| crystal | case | functional | remark | average tilt of the tails away from the perpendicular to the surface [degrees] |
|---|---|---|---|---|
| pristine (10-10) face of GaN | ordered monolayer of the phosphonic acid C11H26NO3P (R-PO(OH)2 → RPO3H* + H*, R = 11-aminoundecyl, H* on a surface anion), coverage 2.43 molecules nm⁻², 2 per surface cell | rev-vdW-DF2 | this kind of calculation missed its lab check; such tilts were far too large; protons moved, so the layer isn't quite the equation's product | 64.5 |
| bare β-Mo<sub>2</sub>N(001) | ordered monolayer of the thiol C8H18S (R-SH → RS* + ½ H2, R = octyl), coverage 3.69 molecules nm⁻², 2 per surface cell | rev-vdW-DF2 | this kind of calculation missed its lab check; r2SCAN+rVV10's magnetism here may be an artefact; such tilts were far too large | 49.5 |
| pristine Ag(111) | ordered monolayer of the phosphonic acid C12H27O3P (R-PO(OH)2 → RPO3* + H2, R = dodecyl), coverage 3.97 molecules nm⁻², 2 per surface cell | rev-vdW-DF2 | this kind of calculation missed its lab check; such tilts were far too large | 46 |
| unpassivated (10-10) face of wurtzite ZnO | ordered monolayer of the amine C12H27N (R-NH2 → RNH2*, R = dodecyl), coverage 4.47 molecules nm⁻², 3 per surface cell | rev-vdW-DF2 | this kind of calculation missed its lab check; such tilts were far too large | 39.3 |
| pristine (110) face of RuAl | ordered monolayer of the thiol C11H24S (R-SH → RS* + ½ H2, R = undecyl), coverage 5.32 molecules nm⁻², 2 per surface cell | rev-vdW-DF2 | this kind of calculation missed its lab check; r2SCAN+rVV10's magnetism here may be an artefact; such tilts were far too large | 26.5 |
| pristine (100) face of TiN | ordered monolayer of the phosphonic acid C11H26NO3P (R-PO(OH)2 → RPO3H* + ½ H2, R = 11-aminoundecyl), coverage 4.48 molecules nm⁻², 2 per surface cell | rev-vdW-DF2 | this kind of calculation missed its lab check; such tilts were far too large | 39.5 |
| hydroxylated monoclinic HfO<sub>2</sub>(-111) with 2.3 terminal and 2.3 bridging OH per nm² | ordered monolayer of the silanetriol C12H28O3Si (O-H* + R-Si(OH)3 → O-Si(OH)2R* + H2O, R = dodecyl), coverage 4.58 molecules nm⁻², 2 per surface cell | rev-vdW-DF2 | this kind of calculation missed its lab check; such tilts were far too large; the silanes aren't cross-linked | 38 |
| pristine (10-10) face of AlN | ordered monolayer of the amine C12H27N (R-NH2 → RNH2*, R = dodecyl), coverage 4.32 molecules nm⁻², 2 per surface cell | rev-vdW-DF2 | this kind of calculation missed its lab check; such tilts were far too large; protons moved, so the layer isn't quite the equation's product | 41 |
| bare Ni(111) | ordered monolayer of the alkyne C14H26 (R-C≡CH → RCC* + ½ H2, R = dodecyl), 5.5 molecules per nm², 2 per cell | rev-vdW-DF2 | this kind of calculation missed its lab check; such tilts were far too large | 21 |
| bare β-Ga2O3(010) | ordered monolayer of the sulfonic acid C18H38O3S (R-SO3H → RSO3* + H*, R = octadecyl, H* on a surface anion), 2.91 molecules per nm², 2 per cell | rev-vdW-DF2 | this kind of calculation missed its lab check; such tilts were far too large | 57.5 |
| pristine Rh(111) | ordered monolayer of the carboxylic acid C11H5F17O2 (R-COOH → RCOO* + ½ H2, R = 1H,1H,2H,2H-perfluorodecyl), coverage 3.22 molecules nm⁻², 2 per surface cell | rev-vdW-DF2 | this kind of calculation missed its lab check; such tilts were far too large | 35 |
| dimerized Ge(100)-(2×1) with each dimer atom's dangling bond saturated by one H | ordered monolayer of the alkene C9H10 (Ge-H* + R-CH=CH2 → Ge-CH2CH2R*, R = benzyl), coverage 3.13 molecules nm⁻², 2 per surface cell | rev-vdW-DF2 | this kind of calculation missed its lab check; such tilts were far too large | 71 |
| bare Re(0001) | ordered monolayer of the amine C4H11N (R-NH2 → RNH2*, R = butyl), 4.36 molecules per nm², 2 per cell | rev-vdW-DF2 | this kind of calculation missed its lab check; such tilts were far too large | 19.5 |
| bare anatase TiO2(101) | ordered monolayer of the carboxylic acid C9H18O2 (R-COOH → RCOO* + H*, R = octyl, H* on a surface anion), 5.17 molecules per nm², 2 per cell | rev-vdW-DF2 | this kind of calculation missed its lab check; such tilts were far too large | 28.5 |
| pristine Cu(100) | ordered monolayer of the thiol C11H22S (R-SH → RS* + ½ H2, R = undec-10-enyl), coverage 4.51 molecules nm⁻², 2 per surface cell | rev-vdW-DF2 | this kind of calculation missed its lab check; without the metal adatoms that real thiolates bind; such tilts were far too large | 37 |
| bare CoSi2(111), ending in a Si-Co-Si trilayer | ordered monolayer of the phosphonic acid C12H27O3P (R-PO(OH)2 → RPO3H* + ½ H2, R = dodecyl), 4.1 molecules per nm², 2 per cell | rev-vdW-DF2 | this kind of calculation missed its lab check; such tilts were far too large; a proton has passed between the heads, so the equation gives their average form; includes a rearrangement of the surface | 43.5 |
| pristine Au(111) | ordered monolayer of C6H6O (R-OH → RO* + ½ H2, R = phenyl), coverage 3.92 molecules nm⁻², 2 per surface cell | rev-vdW-DF2 | this kind of calculation missed its lab check; such tilts were far too large; without the herringbone reconstruction | 50 |
| bare Ta(110) | ordered monolayer of the alcohol C8H18O (R-OH → RO* + ½ H2, R = octyl), 3.72 molecules per nm², 2 per cell | rev-vdW-DF2 | this kind of calculation missed its lab check; such tilts were far too large | 49.5 |
| bare Ru(0001) | ordered monolayer of the thiol C18H38S (R-SH → RS* + ½ H2, R = octadecyl), 4.54 molecules per nm², 2 per cell | rev-vdW-DF2 | this kind of calculation missed its lab check; such tilts were far too large | 37.5 |